Formula  Symmetry  Functional  Result
VNbAs₂  Pnma  r2SCAN + SOC  magnetocrystalline anisotropy constant 0.16 MJ/m³; magnetocrystalline anisotropy energy 0.066 meV per magnetic atom
AuMn₄GeC₂  P6̄m2  r2SCAN  nearest-neighbour Mn–C distance 1.99 angstrom; nearest-neighbour Mn–Ge distance 2.60 angstrom; nearest-neighbour Mn–Au distance 2.78 angstrom
VMnCs₂S₄  Fddd  r2SCAN+rVV10  mean Bader effective charge QB of Cs 0.83 e; mean Bader effective charge QB of Mn 1.12 e; mean Bader effective charge QB of V 1.51 e; mean Bader effective charge QB of S -1.07 e
KCuO2  Cmcm  r2SCAN  magnitude of the Cu quadrupole coupling constant 57.9 MHz; highest Cu NQR frequency 29.1 MHz; oxygen electric field gradient (Vzz) -11.1 ×10²¹ V/m²; ηQ(O) 0.11; magnitude of the O quadrupole coupling constant 6.90 MHz; highest O NQR frequency 2.06 MHz
CsTl2PuCl6  P21/c  r2SCAN+U  number of electrons in occupied 5p states per Cs atom 6.0; occupied Cs 5p band centre relative to the VBM -7.75 eV; number of electrons in occupied 6s states per Tl atom 1.9; occupied Tl 6s band centre relative to the VBM -4.01 eV; number of electrons in occupied 6p states per Tl atom 0.7; number of electrons in occupied 6d states per Pu atom 1.8
Tl₈I₄Br₃F  C2/m  r2SCAN+rVV10  E_form -0.90 eV atom⁻¹
ZrCdSr₂S₅  Cmc2₁  r2SCAN  a-axis hole mass mh,a 0.62 m_e; hole eff. mass (c direction) 1.2 m_e; hole eff. mass (b direction) 2.3 m_e
Pa₂CuLiS₅  Cmc2₁  HSE06  theoretical electronic band gap 0.65 eV
CrSc₂Tl₃Te₆  C2/m  r2SCAN+rVV10  absolute local spin moment on Cr including SOC 3.30 μB; total spin moment (SOC included) 3.15 μB per formula unit
Ni₂ScLa  Amm2  r2SCAN  lanthanum electric field gradient (Vzz) -8.73 ×10²¹ V/m²; ηQ(La) 0.46; magnitude of the La quadrupole coupling constant 43.5 MHz; highest La NQR frequency 9.11 MHz; scandium electric field gradient (Vzz) -1.63 ×10²¹ V/m²; ηQ(Sc) 0.51
SnCuIrTi  F4̄3m  r2SCAN  number of electrons in occupied 5s states per Sn atom 1.3; occupied Sn 5s band centre relative to the VBM -8.98 eV; number of electrons in occupied 5p states per Sn atom 3.2; occupied Sn 5p band centre relative to the VBM -4.26 eV
In₇Au₄Mg₃  C2/m  r2SCAN  C44 13.3 GPa; C55 15.4 GPa; C66 13.2 GPa; C15 -3.0 GPa; C25 0.2 GPa; C35 -7.7 GPa
PuInK₂Cl₆  P2₁/c  r2SCAN+rVV10  average volume per atom 30.9 Å³/atom
AlMg₂Ca₈  Imm2  r2SCAN  worst-axis ρ0λ 34.2 ×10⁻¹⁶ Ω m²
Ru₂CoScC  P4/mmm  r2SCAN  bulk modulus K 223 GPa
SnZn₅Sr₂  Cmcm  r2SCAN  Sr 4d contribution to N(EF) in states per eV per Sr atom 0.93; Zn 3d contribution to N(EF) in states per eV per Zn atom 0.009; Sn 5s contribution to N(EF) in states per eV per Sn atom 0.025; Sn 5p contribution to N(EF) in states per eV per Sn atom 0.68